PBEsol gives Ti2MnB6 (#166) a density of states within about 0.2 eV of the Fermi level of 0.468 states/eV per atom, a spin polarisation near the Fermi level of 42.04 %, a shear modulus (Hill average) of 215.0 GPa, a Young's modulus (Hill average) of 499.5 GPa, an elastic constant C11 of 613.6 GPa and an elastic constant C12 of 103.7 GPa.
GFN1-xTB (tight binding) predicts that ordered Sn0.125Si0.375Ge0.5 (#156) has a density of states within about 0.2 eV of the Fermi level of 0.089 states/eV per atom.